## Rb2MgPaS4 (space group P2/m)
r²SCAN+rVV10 results
cohesive energy: 4.54 eV/atom
density: 4.36 g/cm³

## PaMgTl2Se4 (space group P2/m)
r²SCAN+rVV10 results
cohesive energy: 4.17 eV/atom
density: 7.28 g/cm³

## Np2Tl3LiSe6 (space group C2/m)
r²SCAN+rVV10 results
cohesive energy: 4.08 eV/atom
density: 7.68 g/cm³

## PuNF (space group R-3m)
r2SCAN results
cohesive energy: 5.61 eV/atom
density: 10.87 g/cm³

## ScPuNSe2 (space group P4/nmm)
r2SCAN results
cohesive energy: 5.20 eV/atom
states at Fermi level: 0.23 per eV per atom
unenhanced Sommerfeld coefficient: 2.70 mJ/(mol K²)
density: 7.47 g/cm³